amorphous Si39Al26B18Ca17 oxide was studied in r2SCAN+rVV10 (remark: a learned potential made the glass), where its mass per unit volume equals 2.471 g/cm³, its Young modulus equals 63.6 GPa, its mean cationic coordination number ⟨CN⟩ equals 4.24, its mean nearest-neighbour bond distance equals 1.825 Å and its formation energy per atom (E_form) equals -3.03 eV/atom.

amorphous In12Ge11Sb11Se66 was studied in r2SCAN+rVV10 (remark: a learned potential made the glass), where its mass per unit volume equals 4.874 g/cm³, its Young modulus equals 20.0 GPa, its ⟨CN⟩ equals 2.87, its mean nearest-neighbour bond distance equals 2.558 Å and its formation energy per atom (E_form) equals -0.282 eV/atom.